According to r2SCAN+SOC, Ir2PtNiAl2 (space group P4mm) has a density of states within about 0.2 eV of the Fermi level of 0.688 states/eV per atom.
At the DFT (PBEsol) level, Pd2KP2 (space group I4/mmm, No. 139) shows a density of states within about 0.2 eV of the Fermi level of 0.465 states/eV per atom, a shear modulus (Hill average) of 22.51 GPa, a Young's modulus (Hill average) of 55.24 GPa, an elastic constant C11 of 107.0 GPa, an elastic constant C12 of 12.80 GPa and an elastic constant C13 of 15.79 GPa.
According to r2SCAN-L, Zr2Ta3Sc (space group P-62m, No. 189) (lattice parameters set to ScHf3Zr2 values) has a density of states within about 0.2 eV of the Fermi level of 1.313 states/eV per atom.
According to GFN1-xTB (tight binding), NbMoS3Se (space group P3m1) (remark: doubtful: it relaxed to a cell whose proportions differ from the given one's by over 8%) has a density of states within about 0.2 eV of the Fermi level of 0.789 states/eV per atom.
At the HSEsol level, HfMoWC2 (space group R3m) (on the lattice of HfTiWC2) shows a density of states within about 0.2 eV of the Fermi level of 0.533 states/eV per atom.
At the r2SCAN meta-GGA level, Pd4Nb (space group I4/m, No. 87) ((001)-plane biaxial strain: -0.5%) shows a density of states within about 0.2 eV of the Fermi level of 0.716 states/eV per atom, an energy relative to the unstrained cell of 0.471 meV/atom and a mean in-plane stress, positive in tension of -0.960 GPa.
According to DFT-LDA, LaN2 (space group I4/mmm, No. 139) has a density of states within about 0.2 eV of the Fermi level of 0.641 states/eV per atom and a mean Fermi velocity of 4.732 10⁵ m/s.
According to r2SCAN meta-GGA, Al3NiPt2 (space group R3m, No. 160) (biaxially strained by +1% in the (11-20) plane, cell otherwise fixed) has a density of states within about 0.2 eV of the Fermi level of 0.456 states/eV per atom, an energy relative to the unstrained cell of 3.180 meV/atom and a mean in-plane stress, positive in tension of 3.022 GPa.
At the HSE06 hybrid DFT level, Ni2PtMn (space group P4/mmm, No. 123) shows a density of states within about 0.2 eV of the Fermi level of 0.330 states/eV per atom, a spin polarisation near the Fermi level of -39.40 %, a shear modulus (Hill average) of 62.53 GPa, a Young's modulus (Hill average) of 164.6 GPa, an elastic constant C11 of 207.2 GPa and an elastic constant C12 of 158.6 GPa.
According to vdW-DF2, Ag4Mg2Ca (space group I4/mmm, No. 139) (remark: doubtful) has a density of states within about 0.2 eV of the Fermi level of 0.370 states/eV per atom.
At the AM05 level, W2RuTiN4 (space group Amm2, No. 38) shows a density of states within about 0.2 eV of the Fermi level of 0.458 states/eV per atom.
According to DFT-LDA, TaHf3CN3 (space group Pm-3m, No. 221) (lattice parameters set to Hf3ZrCN3 values) has a density of states within about 0.2 eV of the Fermi level of 0.301 states/eV per atom.